First-principles data

M11-L run on GaCu3Hf2 (Fmmm, #69) finished: average DOS within approximately ±0.4 eV of the Fermi level = 0.620 states/eV per atom
HSE06+D3(BJ) run on Nb2W2S7Se (P1), I substituting for S (site 6 of 7), 1 in 28 finished: average DOS within approximately ±0.4 eV of the Fermi level = 0.315 states/eV per atom
r2SCAN+SOC run on GaZn2PtSc4 (R-3m, #166), neutral Zn-on-Pt antisite, 32 atoms per supercell finished: average DOS within approximately ±0.4 eV of the Fermi level = 0.523 states/eV per atom
HSE run on Pt2W (Immm, #71), substitutional Si impurity at the W site, on 1 of 9 sublattice sites finished: average DOS within approximately ±0.4 eV of the Fermi level = 0.384 states/eV per atom